Simulation summary

| formula | space group | theory | real part of the dielectric constant at a wavelength of 633 nm | ε″(633 nm) |
|---|---|---|---|---|
| ScPd14Cu | P4/mmm, #123 | r²SCAN | -14 | 19 |
| Pd14AgBi | P4/mmm, #123 | r²SCAN | -12 | 20 |
| Fe12As5 | R32, #155 | r²SCAN | -2.2 | 20 |
| Sc2ZnB6 | Pbam | r²SCAN | 3.3 | 11 |
| Mg3Pd | Pnma, #62 | r²SCAN | -21 | 10 |
| HfZrNb14 | Cmmm, #65 | r²SCAN | -5.7 | 15 |
| Ta3Mn2Ru | P4/mmm | r²SCAN | 19 | 29 |
| Ba4SrGa5Sn | P-6m2, #187 | r²SCAN | 5.4 | 22 |
| BaCu4Ga4 | I4/m, #87 | r²SCAN | -3.0 | 30 |
| ZrCu6In6 | Immm, #71 | r²SCAN | 2.0 | 23 |
| Ca2RhCu3Ga4 | P-4m2, #115 | r²SCAN | -15 | 15 |
| Y6Mg5Sb | Cmmm, #65 | r²SCAN | -4.4 | 20 |
| BaSrPt | C2/m | r2SCAN+rVV10 | -3.4 | 6.7 |
| NbNiCu | P6/mmm, #191 | r²SCAN | 7.1 | 30 |
| CrFe2AlC | P4/mmm | r²SCAN | 1.3 | 18 |
| BaSrAuSi3 | Fmmm, #69 | r²SCAN | 10 | 14 |